Simulation summary

1. tetragonal Ru₂Ge₃ in P-4c2: derived from DFT (r²SCAN) r2SCAN mean-field band gap underlying one-shot GW 0.45 eV
2. monoclinic Ti₅Sb in C2/m, (110) surface: r²SCAN surface formation energy 1.6 J m⁻²